At the hybrid DFT (HSE06) level, Ba2ZrTiO6 (Fm-3m) shows a formation energy from the elements of -3.3 eV per atom. According to HSEsol, Zn₂ZrTiN₄ (#156) has a formation energy from the elements of -1.0 eV per atom. According to r²SCAN+rVV10, MnSn₃O₈ (#14) has a D_calc of 6.62 g/cm^3, an E_hull (compound itself excluded from the hull) of 39 meV/atom and an E_coh of 5.00 eV per atom. According to hybrid DFT (HSE06), Ge₆Ir₄Te₃Se₃ (#148) has a calculated minimum direct band gap of 1.35 eV and a calculated electronic band gap E_g with SOC included of 1.31 eV. At the r²SCAN+rVV10 level, Cs₂Sb₂TeS₃ (#2) shows a bulk modulus K of 18 GPa. According to r²SCAN+rVV10, Rb₂TeSe₃ (#198) has a G of 3 GPa and a Young's modulus of 8 GPa. At the DFT (r2SCAN) level, LaAlGe₃O₉ (#148) shows a G of 52 GPa and a Young's modulus of 141 GPa. At the DFT (r2SCAN) level, a (321) slab of AgNi₄O₈ (#87) shows a specific surface energy of 1.4 J/m². At the DFT (r2SCAN) level, Ba₂₃GeSb₈(BO₃)₈ (#156) shows a bulk modulus K of 44 GPa. According to DFT (r2SCAN), LaPd3Si (Imma) has a G of 29 GPa and a Young's modulus of 79 GPa. According to r²SCAN+rVV10, CdAl₂SnN₄ (#7) has a net spin moment of 0.0 μB/atom. According to DFT (r2SCAN), NbOsSb (#216) has a D_calc of 11.28 g/cm^3, an E_hull (compound itself excluded from the hull) of -140 meV/atom and an E_coh of 6.09 eV per atom. At the r²SCAN+rVV10 level, NaGe10MoTe8Se4 (P3m1) shows a D_calc of 5.93 g/cm^3 and an E_coh of 3.42 eV per atom. At the a calculation of effective masses (r²SCAN on HSE06's structure, without spin-orbit coupling) level, Cu3Ga3Si5P8S4 (I-4) shows a m*_e along the lightest axis of 0.35 m_e, an electron effective mass in the heaviest direction of 9.78 m_e, an electron density-of-states effective mass of 1.02 m_e, a vertical energy gap from the conduction band edge to the next band up of 0.04 eV, a minimum energy separation to the next conduction band for states near the CBM of 0.03 eV and an energy of the lowest opposite-spin conduction state above the conduction band minimum of 0.00 eV. According to DFT (r2SCAN), Mg₂Ti₃Pt₂₃ (#123) has a formation energy from the elements of -0.6 eV per atom. At the r²SCAN+rVV10 level, BaTeSe (#9) shows a D_calc of 5.17 g/cm^3, an E_hull (compound itself excluded from the hull) of 100 meV/atom and an E_coh of 3.97 eV per atom. According to DFT (r2SCAN), a (041) slab of Pt₁₁Ge₆ (#21) has a workfunction of 5.0 eV. At the DFT (r2SCAN) level, YHf2Re6 (Cmcm) shows a D_calc of 16.40 g/cm^3, an E_hull (compound itself excluded from the hull) of 10 meV/atom, an E_coh of 7.26 eV per atom and a DOS at the Fermi level of 0.67 per eV per atom. At the DFT (r2SCAN) level, Sc₈C₅ (#12) shows a D_calc of 3.29 g/cm^3, an E_hull (compound itself excluded from the hull) of 60 meV/atom, an E_coh of 5.96 eV per atom and a DOS at the Fermi level of 0.35 per eV per atom. According to hybrid DFT (HSE06), Ga₄SbAs₂P (#31) has a calculated minimum direct band gap of 1.38 eV and a calculated electronic band gap E_g with SOC included of 1.25 eV. According to DFT (r2SCAN), a (10-11) slab of Tb₂OSeF₂ (#176) has an E_ad (intact H₂, r2SCAN) of -0.17 eV. At the DFT (r2SCAN) level, Ca2Pd6B (Fm-3m) shows a bulk modulus K of 125 GPa. According to r²SCAN+rVV10, W₃TeS₅ (#150) has a net spin moment of 0.0 μB/atom. According to r²SCAN+rVV10, Na2HgSn2F12 (R-3) has a net spin moment of 0.0 μB/atom. According to DFT (r2SCAN), a (103) slab of Ga₂GeS (#122) has a specific surface energy of 0.8 J/m². According to r²SCAN+rVV10, CdZn₃Se₄ (#121) has a bulk modulus K of 64 GPa. According to r²SCAN+rVV10, Ni₅Zn₃GaAs (#99) (remark: the magnetic order is undecided) has a net spin moment of 0.0 μB/atom. At the DFT (r2SCAN) level, Pb2AlNbO6 (Fm-3m) shows a formation energy from the elements of -2.4 eV per atom. According to DFT (r2SCAN), BaSc₂IrGe (#129) has a G of 18 GPa and a Young's modulus of 41 GPa. At the DFT (r2SCAN) level, MgZnAl₂As₂Te₂ (#113) shows a net spin moment of 0.0 μB/atom. At the DFT (r2SCAN) level, Nd₂IrAg (#11) shows a G of 21 GPa and a Young's modulus of 57 GPa. At the r²SCAN+rVV10 level, lead monosulfide (#128) shows a net spin moment of 0.0 μB/atom.